First-principles data

When IrCo7Si8 [R3] is calculated with r²SCAN, the N(E) within ~0.4 eV of EF is 0.408 states/eV per atom.

We ran HSE06 on Mo_Ru in Ba₂MgRuO₆ [No. 225] (1 out of 4) (remark: not the ground state) and found that its N(E) within ~0.4 eV of EF is 0.168 states/eV per atom, its degree of spin polarisation around EF is 99.69 %, its total spin magnetic moment of the cell is 6 Bohr magnetons and its maximum spin magnetic moment on a single atom is 1.259 Bohr magnetons.

When Mn₃ZnC₂ [No. 194] is calculated with r2SCAN+rVV10, the N(E) within ~0.4 eV of EF is 0.420 states/eV per atom, the degree of spin polarisation around EF is -27.22 % and the maximum spin magnetic moment on a single atom is 2.714 Bohr magnetons.

When La4Zn8InGa3 [Fmm2] is calculated with PBEsol, the N(E) within ~0.4 eV of EF is 0.452 states/eV per atom and the excess enthalpy over a mechanical mixture of Pmma LaZn₂In and Pmma LaZn₂Ga is 8.202 meV per atom.

When Sr substituting for La in LaScC [Pmmn] (1 in 12) is calculated with AM05, the N(E) within ~0.4 eV of EF is 0.934 states/eV per atom.

We ran r²SCAN on P_S (next to 1 Ag and 3 In) in AgInS₂ [No. 31] (1 out of 16) and found that its N(E) within ~0.4 eV of EF is 0.130 states/eV per atom.

We ran PBEsol on S substituting for Se (next to 4 Mo) in NaMo6Se8 [R-3] (1 in 16) and found that its N(E) within ~0.4 eV of EF is 0.556 states/eV per atom.

When neutral V_Nb in Ta₄Nb [No. 87] (25-atom simulation cell) is calculated with PBEsol, the N(E) within ~0.4 eV of EF is 1.276 states/eV per atom.

When Pd9Au2Ag [P4/mmm] is calculated with r2SCAN+D3(BJ)-ATM, the N(E) within ~0.4 eV of EF is 1.135 states/eV per atom.

When Nb_Ta in TaIr [No. 123] (12.5% Nb substitution) is calculated with r²SCAN, the N(E) within ~0.4 eV of EF is 0.613 states/eV per atom.

When Si_Ge in Y₈GaGe₃Te₄ [No. 166] (1 out of 6) is calculated with r²SCAN, the N(E) within ~0.4 eV of EF is 0.394 states/eV per atom.

When L10 NbIr is calculated with optB88-vdW, the N(E) within ~0.4 eV of EF is 0.858 states/eV per atom.